Simulation summary

* polar o-phase (Pca21) Hf0.5Zr0.5O2 (001) film with 6 layers of metal ions and vacuum on both sides, polar axis c, Hf and Zr in alternate planes, with 1 H2O taken up on each face and 1 × (H⁺ taken off on the positive face and H⁺ added on the negative face) per 26 Å² cell: r2SCAN+rVV10 (remark: the same calculation in HSE06 missed its lab check; sensitive to the arrangement of H; the k-mesh can miss a band edge) bulk-based ionization potential (IP) of the positive polar face 6.86 eV, bulk-referenced ionization potential of the negatively polarized surface 5.76 eV
* SiHCl2* → SiCl2* + H* on Cu(111): r2SCAN+rVV10//rev-vdW-DF2 (remark: not checked against measurements) reaction energy with each species adsorbed separately -0.06 eV
* wurtzite AlN with 8.33% La on the cation sublattice, (0001) film at -2% biaxial strain, one quasi-random Al44La4N48 cell: r2SCAN (remark: the same calculation in r2SCAN+rVV10 missed its lab check) ordinary component of the high-frequency dielectric tensor, E ⊥ c 4.63, high-frequency relative permittivity ε_∞ along c 4.83
* amorphous In-Zn oxide (In:Zn = 1:1), 12 non-hydroxyl O atoms (those within 4 Å of the defect) at interstitial H (charge +1; as a hydroxyl; nearest metals Zn at 2.4 Å, In at 2.5 Å, Zn at 2.6 Å, In at 2.6 Å and In at 2.7 Å): r2SCAN (remark: not checked against measurements; a learned potential made the glass; without the cell's charged background, about 0.2 eV higher per unit of positive charge) average initial-state O 1s core-level binding energy shift relative to the same atoms in the defect-free structure 0.02 eV